HISS predicts that the (11-20) surface of Mn2AsSb (space group P-6m2) (5.6 Å film) has a DOS near EF (about ±0.2 eV) of 0.254 states/eV per atom, a spin polarisation in the vicinity of the Fermi level of 97.96 % and a maximum site-projected spin moment of 4.413 μB.
r2SCAN+SOC predicts that a neutral Se-on-Pt antisite (next to 3 Se and 3 Te) in PtSeTe (space group P-3m1) (36-atom cell) has a DOS near EF (about ±0.4 eV) of 0.333 states/eV per atom.
DFT-r2SCAN gives the (010) face of Al₆Ga₂Co (space group Immm, no. 71) (11.9 Å thick film) a work function Φ of 4.24 eV.
r2SCAN+rVV10 gives the (11-20) surface of TaFeB4 (space group P6/mmm) (7.7 Å film) a total magnetic moment per atom of 0.32 μB/atom.
DFT-HSE06 predicts that the (311) face of barium hexaboride (space group Pm3̄m, no. 221) (6.4 Å thick film) has a computed energy gap of 0.00 eV.
HSE06+D3(BJ) gives a sheet of Sn₃VS₃Se₅ (space group Pm, no. 6) (1 layer thick) (remark: doubtful) an electron affinity of 5.77 eV.
DFT-PBEsol gives the (110) face of NiIrSi (space group F4̄3m, no. 216) (11.5 Å thick film) a surface formation energy of 2.32 J/m^2.
r2SCAN+D4 gives Cu₄Au (space group Immm, no. 71) a volume per atom of 12.6 Å3/atom.
DFT-r2SCAN predicts that the (110) surface of Al2SiTe (space group I-42d) (6.3 Å film) has a computed minimum direct band gap of 0.186 eV.
DFT-HSE06 gives the (110) face of AgY₃Mg₂ (space group P4/mmm, no. 123) (5.2 Å thick film) a computed energy gap of 0.00 eV.
DFT-r2SCAN predicts that SnCoMn₂ (space group F4̄3m, no. 216) (remark: doubtful: the run may have ended in a false, metastable or unconverged electronic or spin state) has a DOS near EF (about ±0.4 eV) of 0.412 states/eV per atom, a spin polarisation in the vicinity of the Fermi level of -14.06 % and a maximum site-projected spin moment of 3.921 μB.
PBEsol+DMFT gives PdYBa₂O₆ (space group Fm3̄m, no. 225) a largest long-lived d-shell local moment in the paramagnetic state of 0.351 μB and a largest instantaneous d-electron local moment of 1.272 μB.
PET-OMat-S (machine-learned potential) predicts that InBiSe2 (space group R3m) has an E_f of -0.37 eV/atom.
PET-OMat-S (machine-learned potential) gives the V_Zn (q = 0) defect in ZnLa₃O (space group Imma, no. 74) (vs. pure elements, 30 atoms/cell) a ΔEf of 1.70 eV.
DFT-HSE06 gives the (100) surface of Mg2Cd3Se2Te3 (space group Imm2) (6.7 Å film) an average nearest-neighbour interatomic distance of 2.667 Å, a distance between the top and bottom atomic planes of the slab of 4.997 Å and a shortest interatomic contact of 2.540 Å.
DFT-r2SCAN predicts that the Oᵢ (q = 0) defect in GaInNAs (space group Cm, no. 8) (vs. pure elements, 32 atoms/cell) has a ΔEf of -1.64 eV.
DFT-HSE06 gives the Cᵢ (q = 0) defect in Co₂CrW (space group P4/mmm, no. 123) (32-atom supercell) a DOS near EF (about ±0.4 eV) of 0.437 states/eV per atom.
GW (G₀W₀@r2SCAN) gives the Nb_Ir defect in iridium pernitride (space group P2₁/c, no. 14) (12.5% Nb-doped) a computed maximum gap around the Fermi energy of 0.606 eV and a computed E_gap (HOMO-LUMO) of 0.606 eV.
DFT-r2SCAN gives the V_Pd (q = 0) defect (site 2 of 4) in Pd₉Nb₂Sb (space group P4/mmm, no. 123) (24-atom supercell) an average outward movement of the atoms coordinating the defect site of -0.039 Å and a maximum displacement of a host atom from its unrelaxed position of 0.074 Å.
DFT-HSE06 predicts that PbLaSbO₆ (space group P312, no. 149) has an E_f of -1.87 eV/atom.
PET-OMat-S (machine-learned potential) gives the (010) face of Pd₃Ti₂ (space group Cmcm, no. 63) (7.0 Å thick film) a surface formation energy of 1.46 J/m^2.
DFT-HSE06 predicts that the V_Fe (q = 0) defect (site 2 of 3) in NiPt₆Fe₅ (space group Cmmm, no. 65) (36-atom supercell) has a DOS near EF (about ±0.4 eV) of 0.276 states/eV per atom, a spin polarisation in the vicinity of the Fermi level of -26.84 %, a total magnetic moment per cell of 58.57 μB and a maximum site-projected spin moment of 3.706 μB.
DFT-HSE06 predicts that the (010) face of ZrNa₂Se₃ (space group C2/m, no. 12) (17.9 Å thick film) has a computed minimum direct band gap of 1.863 eV.
DFT (LDA) gives the V_Ag (q = 0) defect in AgRb₅Sb₂ (space group R3̄m, no. 166) (vs. pure elements, 32 atoms/cell) (remark: doubtful: it includes the strain energy of another functional's geometry) a ΔEf of 1.19 eV.